DFT results

a-HfO2 with a surface OH coverage of 6.7 per nm², tetrakis(ethylmethylamido)hafnium adsorbed on a full inhibitor layer of aniline (bound by aniline + OH* → C6H6N* + H2O; 4.2 per nm²), less one molecule per cell,, 1.19 nm² periodic slab model
functional: optB88-vdW//r²SCAN+rVV10
remark: not checked against measurements; crowded by its periodic images; one patch of a glass that a learned potential made
adsorption energy for molecular (undissociated) adsorption, negative if favorable: -1.29 eV

a-Al2O3 with a surface OH coverage of 7.2 per nm², H2 adsorbed on a full inhibitor layer of benzenethiol (bound by PhSH + OH* → C6H5S* + H2O; 2.7 per nm²), 1.11 nm² periodic slab model
functional: ωB97M-V//r²SCAN+rVV10
remark: r2SCAN+rVV10 missed its lab check on layers' densities and losses; includes a surface proton's move; one patch of a glass that a learned potential made; the reference surface relaxed to a lower form; the slab has a lower form
adsorption energy for molecular (undissociated) adsorption, negative if favorable: -0.09 eV

amorphous SiO2 with 4.1 OH per nm², carrying the product of O-H* + Mo(C6H6)2 → O-Mo(C6H6)(C6H6·H)*, H2 adsorbed, 1.45 nm² periodic slab model
functional: HSE06-D3(BJ)//r²SCAN+rVV10
remark: not checked against measurements; one patch of a glass that a learned potential made; the precursor's own reaction is doubtful; the slab has a lower form
adsorption energy for molecular (undissociated) adsorption, negative if favorable: -0.11 eV

pristine Cu(111), bis(ethylcyclopentadienyl)ruthenium adsorbed on a full inhibitor layer of iodoethane (bound by EtI → C2H5* + I*; 2.7 per nm²), less one molecule per cell,, 1.48 nm² periodic slab model
functional: optB88-vdW//r²SCAN+rVV10
remark: not checked against measurements
adsorption energy for molecular (undissociated) adsorption, negative if favorable: -1.23 eV

clean TiN(100), tricarbonyl(1,3-cyclohexadiene)ruthenium adsorbed on a full inhibitor layer of acetic acid (bound by AcOH → C2H3O2* + ½ H2; 5.6 per nm²), 1.78 nm² periodic slab model
functional: rev-vdW-DF2//r²SCAN+rVV10
remark: not checked against measurements; its electronic state is in doubt
adsorption energy for molecular (undissociated) adsorption, negative if favorable: -0.29 eV

bare W(110), MoO2Cl2 adsorbed on a full inhibitor layer of (dimethylamino)trimethylsilane (bound by SiMe3(NMe2) → SiC5H14N* + ½ H2; 2.0 per nm²), 1.48 nm² cell
functional: optB88-vdW//r²SCAN+rVV10
remark: not checked against measurements
adsorption energy for molecular (undissociated) adsorption, negative if favorable: -1.69 eV

pristine Ru(0001), H2 adsorbed on a full inhibitor layer of bis(dimethylamino)dimethylsilane (bound by SiMe2(NMe2)2 → SiC6H17N2* + ½ H2; 1.9 per nm²), 1.57 nm² periodic slab model
functional: r²SCAN+rVV10
remark: this method missed its lab check on layers' densities and losses; the reference surface relaxed to a lower form
adsorption energy for molecular (undissociated) adsorption, negative if favorable: -0.06 eV

amorphous Si3N4 (4.3 NH2 and 4.3 NH per nm²) with WF6 chemisorbed at a surface N-H site as N-WF5* after loss of HF, H2 adsorbed, 1.16 nm² periodic slab model
functional: HSE06-D3(BJ)//r²SCAN+rVV10
remark: not checked against measurements; one patch of a glass that a learned potential made; the precursor's own reaction is doubtful; the slab has a lower form
adsorption energy for molecular (undissociated) adsorption, negative if favorable: -0.10 eV

bare Mo(110), tris(dimethylamino)(methyl)silane adsorbed, 1.12 nm² cell
functional: RPBE//r²SCAN+rVV10
remark: not checked against measurements
adsorption energy for molecular (undissociated) adsorption, negative if favorable: 1.27 eV

amorphous MoO3 with 4.1 OH per nm² (a model of molybdenum's native oxide), MoCl5 adsorbed on a full inhibitor layer of aniline (bound by aniline + OH* → C6H6N* + H2O; 2.7 per nm²), less one molecule per cell,, 1.46 nm² cell
functional: r²SCAN+rVV10
remark: not checked against measurements; one patch of a glass that a learned potential made
adsorption energy for molecular (undissociated) adsorption, negative if favorable: -1.87 eV

Si(110), with one H on each top Si atom, methylsilane adsorbed, 1.25 nm² cell
functional: r²SCAN+rVV10
remark: not checked against measurements
adsorption energy for molecular (undissociated) adsorption, negative if favorable: -0.20 eV